K$_{3}$GdI$_{6}$ (P2$_{1}$/c, No. 14) by HSE => calculated min. direct gap 4.21 eV, calculated E$_{g}$ (with SOC) 3.78 eV
Sr2Rh3Zn (R-3m) by r²SCAN => bulk modulus B 100 GPa
SrMg$_{3}$SnN$_{4}$ (Cm, No. 8) by r²SCANh => optical dielectric constant 5.32, min ω$_{opt}$(Γ) 66 1/cm, highest optical phonon frequency for q → 0 including the nonanalytic term 749 1/cm
Ba$_{2}$CaSn$_{2}$N$_{2}$ (P2$_{1}$/m, No. 11) by r²SCAN => atomic volume 27.1 Å3/atom
Mg3CdSe4 (P-43m) by r²SCAN => formation energy per atom -1.29 eV per atom
wolframite-type ScNbO4 (P2/c) by an independent-particle absorption spectrum (r²SCAN, shifted to HSE06's gap) => calculated energy of the absorption threshold above the fundamental gap 0.10 eV, Δn(589 nm) 0.117, index of refraction n for 589 nm light 2.21
half-Heusler TiPdSn by AMSET without the carriers' screening of phonons (r²SCAN's bands fitted to HSE06's, with spin-orbit coupling) => AMSET hole drift mobility at T = 600 K 29 cm² V⁻¹ s⁻¹, (S²σ)_max for hole doping (AMSET, T = 600 K) 94.6 μW/(cm K²), Seebeck coefficient calculated with AMSET at 600 K and a hole concentration of 10¹⁹ cm⁻³ 542 μV/K, p-type zT_max at 600 K for an assumed κ$_{lat}$ 1.96, hole drift mobility along the second-best axis at T = 600 K from AMSET 29 cm² V⁻¹ s⁻¹, 1/τ$_{POP}$ (holes, pure crystal, 600 K) 37.7 per ps
CaCd$_{2}$Se$_{3}$ (Imm2, No. 44) by derived from AMSET without the carriers' screening of phonons (r²SCAN's bands fitted to HSE06's, with spin-orbit coupling), and from the phonons' Boltzmann equation (r²SCAN+rVV10) => figure of merit zT at 600 K and optimal hole doping, with κ$_{l}$ scaled from its 300 K value 0.285
Ga2Te3 (Cc) by Boltzmann equation in r²SCAN => relative coherence contribution to the lattice thermal conductivity at 300 K (BTE, r2SCAN) 1.81 %, r2SCAN Boltzmann-transport lattice thermal conductivity anisotropy (highest/lowest direction) at 300 K 1.43, minimum over directions of the r2SCAN lattice thermal conductivity (LTC) at 300 K 2.67 W/m·K, mean fractional phonon linewidth at T = 300 K from r²SCAN Boltzmann transport calculations 1.10 %, isotropic average of the lattice thermal conductivity tensor at 300 K (Boltzmann transport, r2SCAN meta-GGA) 3.26 W/m·K; vs expt.: Ga2Te3 (F-43m): thermal conductivity = 0.013 W/(cm K)
tetragonal trirutile CrTa$_{2}$O$_{6}$ by r²SCAN => formation energy per atom -2.85 eV per atom
gamma-Fe2SiO4 (Fd-3m) by r²SCAN+U, with HSE06's ε∞ => highest optical phonon frequency for q → 0 including the nonanalytic term 949 1/cm, spectral width with ε′ < 0 between 770 and 1250 cm⁻¹ 123.5 1/cm
Hf2CS MAX phase (P63/mmc) by r²SCAN => intermediate-to-maximum principal plasma frequency ratio 1, solar absorptance α$_{s}$ (flat surface) 46 %, visible light transmission (VLT) at 10 nm film thickness 40 %, −ε′/ε″ (633 nm) 0.32, power reflection coefficient at 633 nm 55 %, polarised reflectance contrast ΔR at 633 nm 24 points